Calculated properties

We ran DFT-LDA on Ni9MnFe2 (Cmmm) and found that its electronic density of states near the Fermi level (within about 0.4 eV) is 0.959 states/eV per atom, its spin polarisation of the electronic states near the Fermi level is -23.72 % and its largest local magnetic moment (spin contribution) is 3.031 Bohr magnetons.
We ran DFT (PBE) on V2TiWO8 (P2/m) (uniaxial strain ∥ [001]: +1.5%) and found that its electronic density of states near the Fermi level (within about 0.4 eV) is 0.461 states/eV per atom, its spin polarisation of the electronic states near the Fermi level is 78.18 %, its largest local magnetic moment (spin contribution) is 1.393 Bohr magnetons, its ΔE vs. the undeformed cell is 1.085 meV atom⁻¹ and its uniaxial stress (+ tensile, − compressive) is 2.393 GPa.
We ran DFT (PBE) on VNbN2 (Pmm2) (uniaxial strain ∥ [100]: -1%) and found that its electronic density of states near the Fermi level (within about 0.4 eV) is 0.183 states/eV per atom.
We ran DFT (PBEsol) on FeCoO2 (P3m1) (+1.5% uniaxial strain along [0001], other dimensions held) and found that its electronic density of states near the Fermi level (within about 0.4 eV) is 0.986 states/eV per atom, its spin polarisation of the electronic states near the Fermi level is -82.89 %, its largest local magnetic moment (spin contribution) is 3.499 Bohr magnetons and its ΔE vs. the undeformed cell is 1.258 meV atom⁻¹.
When NbZr2HfO8 (P-4m2) (ε_biax = +0.75% in the (001) plane) is calculated with DFT (PBE) (remark: doubtful: the average over energy may be far from the value at the Fermi level itself, and can even change the other way), the electronic density of states near the Fermi level (within about 0.4 eV) is 0.253 states/eV per atom.
When GaAl2B3N6 (P3m1) is calculated with rev-vdW-DF2, the electronic density of states near the Fermi level (within about 0.4 eV) is 0.046 states/eV per atom.
We ran DFT-LDA on Zr2CN (Imma) and found that its electronic density of states near the Fermi level (within about 0.4 eV) is 0.256 states/eV per atom.
When B6N5P (Cm) is calculated with rev-vdW-DF2 (remark: doubtful), the electronic density of states near the Fermi level (within about 0.4 eV) is 0.110 states/eV per atom.
We ran DFT-LDA on Pt4B3 (C2/c) (on the lattice of Ni4B3) and found that its electronic density of states near the Fermi level (within about 0.4 eV) is 0.215 states/eV per atom.
When NiCoRu2Si8 (P2/m) (pressurized to 6 GPa) is calculated with DFT (PBE), the electronic density of states near the Fermi level (within about 0.4 eV) is 0.368 states/eV per atom.
When Ni3Fe2Mn (Pmma) is calculated with DFT-LDA, the electronic density of states near the Fermi level (within about 0.4 eV) is 0.953 states/eV per atom, the spin polarisation of the electronic states near the Fermi level is -28.75 % and the largest local magnetic moment (spin contribution) is 3.225 Bohr magnetons.
When VMnLiF6 (P42nm) is calculated with r2SCAN meta-GGA, the electronic density of states near the Fermi level (within about 0.4 eV) is 0.371 states/eV per atom, the spin polarisation of the electronic states near the Fermi level is 100 % and the largest local magnetic moment (spin contribution) is 4.575 Bohr magnetons.
When Bi-2212 (Cu2CaSr2Bi2O8) (I4/mmm) (pressurized to 4.5 GPa) is calculated with AM05 (remark: doubtful), the electronic density of states near the Fermi level (within about 0.4 eV) is 0.166 states/eV per atom.
When Ti3VSi8 (Pmm2) is calculated with SCAN, the electronic density of states near the Fermi level (within about 0.4 eV) is 0.329 states/eV per atom.
When NbAg3Se4 (Ima2) is calculated with DFT (PBEsol), the electronic density of states near the Fermi level (within about 0.4 eV) is 0.322 states/eV per atom and the energy per atom referenced to the P-43m atomic arrangement is 195.6 meV atom⁻¹.
When Ti2NbMoS8 (C2/m) is calculated with DFT (PBEsol), the electronic density of states near the Fermi level (within about 0.4 eV) is 0.477 states/eV per atom.
When ordered Ta0.25Nb0.75O2 (Cmmm) (ε_biax = +1% in the (001) plane) is calculated with DFT (PBEsol), the electronic density of states near the Fermi level (within about 0.4 eV) is 0.450 states/eV per atom and the average in-plane stress (σ_xx + σ_yy)/2 (tensile > 0) is 4.167 GPa.
When Ti2Zr2Ge3Si5 (C2) is calculated with DFT (PBE), the electronic density of states near the Fermi level (within about 0.4 eV) is 0.359 states/eV per atom.
We ran vdW-DF-C09 on In7GaZrSe7 (P3m1) and found that its electronic density of states near the Fermi level (within about 0.4 eV) is 0.370 states/eV per atom.
We ran DFT (PBEsol) on ZrHf2Cr3N6 (Amm2) (pressurized to 4 GPa) (remark: doubtful) and found that its electronic density of states near the Fermi level (within about 0.4 eV) is 0.563 states/eV per atom.
When Al2GaNi9 (P4/mmm) (uniaxial strain ∥ [100]: +2%) is calculated with DFT-LDA (remark: doubtful), the electronic density of states near the Fermi level (within about 0.4 eV) is 0.900 states/eV per atom and the spin polarisation of the electronic states near the Fermi level is -11.91 %.
When MoTi2Hf3N6 (Pm) (ε_biax = -0.8% in the (010) plane) is calculated with DFT (PBEsol), the electronic density of states near the Fermi level (within about 0.4 eV) is 0.371 states/eV per atom, the ΔE vs. the undeformed cell is 2.410 meV atom⁻¹ and the average in-plane stress (σ_xx + σ_yy)/2 (tensile > 0) is -4.515 GPa.
We ran WC on Pt (Fm-3m) (remark: doubtful) and found that its electronic density of states near the Fermi level (within about 0.4 eV) is 1.560 states/eV per atom.
We ran DFT (PBEsol) on MgAl3B8 (Pmmm) and found that its electronic density of states near the Fermi level (within about 0.4 eV) is 0.102 states/eV per atom, its G_H is 105.9 GPa and its VRH Young's modulus is 267.1 GPa.
When PtSi5C5Sn (P3m1) (uniaxial strain ∥ [1-100]: +0.8%) is calculated with DFT (PBE), the electronic density of states near the Fermi level (within about 0.4 eV) is 0.112 states/eV per atom.
We ran DFT (PBE) on PbSi5C5Sn (Cm) (with the lattice vectors of GeSi5C5Sn) (remark: doubtful) and found that its electronic density of states near the Fermi level (within about 0.4 eV) is 0.163 states/eV per atom.
We ran r2SCAN+rVV10 on Pt2SnSb2Te6 (R3m) and found that its electronic density of states near the Fermi level (within about 0.4 eV) is 0.431 states/eV per atom.
We ran r2SCAN meta-GGA on Hf4CN3 (C2/m) (C2/m-ordered, unlike-pair fraction 46%) and found that its electronic density of states near the Fermi level (within about 0.4 eV) is 0.236 states/eV per atom.
When Zr5AsPTe4 (R3m) (ε_biax = +2% in the (0001) plane) is calculated with r2SCAN+rVV10, the electronic density of states near the Fermi level (within about 0.4 eV) is 0.341 states/eV per atom.
Experiment gives unstrained FeKF3 (perovskite, Pm-3m) an ordered moment of 4.4 μB (for Fe, neutron diffraction). When FeKF3 (P4/mmm) (+3% shear deformation between [001] and [110]) is calculated with DFT (PBEsol), the electronic density of states near the Fermi level (within about 0.4 eV) is 0.664 states/eV per atom, the largest local magnetic moment (spin contribution) is 3.516 Bohr magnetons, the ΔE vs. the undeformed cell is 0.423 meV atom⁻¹ and the shear stress is 0.663 GPa.
When MnHgSSe (R3m) is calculated with PBE+rVV10L, the electronic density of states near the Fermi level (within about 0.4 eV) is 0.423 states/eV per atom and the largest local magnetic moment (spin contribution) is 2.618 Bohr magnetons.
We ran DFT (PBE) on Bi3Cu2Au (P-3m1) and found that its electronic density of states near the Fermi level (within about 0.4 eV) is 0.461 states/eV per atom.